Computed values

## a rearranged form of bare monoclinic ZrO2(001), after replacing 0.9 O per nm² by 2 F each, 1.07 nm² cell
r2SCAN+rVV10 results
remark: a rebuilt layer, which a real surface needn't reach; from a provisional projection
initial-state average ICOHP of the back bonds to O left unbroken, for surface Zr that gains 1 added F neighbours: -4.54 eV
back-bond strength as mean ICOHP after modification, intact Zr–O bonds of surface Zr bonded to 1 added F: -4.57 eV

## initially clean amorphous HfO₂ after adsorption of 10.0 HCl/nm², 1.20 nm² cell
r2SCAN+rVV10 results
remark: a rebuilt layer, which a real surface needn't reach; from a provisional projection; one patch of a glass that a learned potential made
initial-state average ICOHP of the back bonds to O left unbroken, for surface Hf that gains 1 added Cl neighbours: -5.20 eV
back-bond strength as mean ICOHP after modification, intact Hf–O bonds of surface Hf bonded to 1 added Cl: -5.02 eV